Calculated properties

Q: What does r2SCAN+rVV10 give for Rb3HBrCl (P21/m)?
A: The average Bader volume per Rb atom is 29.9 Å3, the average Bader volume per H atom is 22.2 Å3, the average Bader volume per Br atom is 48.0 Å3 and the average Bader volume per Cl atom is 40.0 Å3.

Q: What does r2SCAN+rVV10 give for AtGaS (P21/c)?
A: The average Bader volume per Ga atom is 13.9 Å3, the average Bader volume per S atom is 28.4 Å3 and the average Bader volume per At atom is 47.9 Å3.